compound & symmetry & system & functional & remark & result \\
\hline
monoclinic NbLaCa2O6 & P2_1/c & - & DFT (PBEsol) & doubtful & hole mass (harmonic mean over directions) 3.268 m_e \\
CuAlTe2 & I-42d & +3% biaxial strain in the (001) plane, other dimensions held & DFT (PBEsol) & - & hole mass (harmonic mean over directions) 0.209 m_e; energy relative to the unstrained cell 17.27 meV/atom; mean in-plane stress, positive in tension 3.267 GPa \\
monoclinic C4H4I2ZnN2 & C2/c & lattice fixed to that of C4H4I2HgN2 & r2SCAN+D3(BJ) & - & hole mass (harmonic mean over directions) 0.836 m_e \\
C28H26Pb2 & P-1 & - & rVV10 & doubtful & hole mass (harmonic mean over directions) 3.024 m_e \\
tetragonal Na2H4InO4Br & P4/nmm & - & SCAN & - & hole mass (harmonic mean over directions) 1.563 m_e \\
GeHfO3 & Pm-3m & at 12 GPa & r2SCAN meta-GGA & doubtful & hole mass (harmonic mean over directions) 1.602 m_e \\
Be2ZnCd2SSe4 & Cc & P1 order with 58% unlike pairs & DFT (PBEsol) & - & hole mass (harmonic mean over directions) 0.690 m_e; highest zone-centre vibration of the computed cell 515.6 cm⁻¹; energy relative to the Cm order with 42% unlike pairs -0.781 meV/atom \\
C4H8N10O8 & P-1 & +1.6% biaxial strain in the (010) plane & r2SCAN+rVV10 & doubtful & hole mass (harmonic mean over directions) 7.623 m_e \\
trigonal Mg6SSeTe4 & P3m1 & +2.25% [0001]/[11-20] shear strain & DFT (PBEsol) & - & hole mass (harmonic mean over directions) 0.551 m_e; energy relative to the unstrained cell 0.497 meV/atom; shear stress 0.237 GPa \\
C18H10Cl2 & P-1 & at 3 GPa & r2SCAN+D3(BJ)-ATM & - & hole mass (harmonic mean over directions) 2.096 m_e \\
hexagonal VTaNa2S4 & P-62m & - & r2SCAN meta-GGA & - & hole mass (harmonic mean over directions) 1.382 m_e; energy relative to the P-6m2 order -2.885 meV/atom \\
triclinic C2H7N3O2 & P-1 & (010) plane strained biaxially by +2.4%, remaining dimensions unchanged & r2SCAN meta-GGA & doubtful & hole mass (harmonic mean over directions) 4.419 m_e \\
KAg3ZrSe2S2 & Cmm2 & +3% biaxial strain in the (001) plane, other dimensions held & GLLB-SC & - & hole mass (harmonic mean over directions) 0.962 m_e \\
tetragonal SnZn2SiP4 & I-4 & - & rVV10+U & - & hole mass (harmonic mean over directions) 0.222 m_e \\
tetragonal Cu2SrO2 & I4_1/amd & (001) in-plane biaxial strain of +2% & DFT (PBEsol) & - & hole mass (harmonic mean over directions) 0.730 m_e; energy relative to the unstrained cell 2.943 meV/atom; mean in-plane stress, positive in tension 1.767 GPa \\
trigonal PbCd5S3Se3 & P3m1 & lattice fixed to that of Cd5HgS3Se3 & PBEsol+D3(BJ) & - & hole mass (harmonic mean over directions) 1.687 m_e \\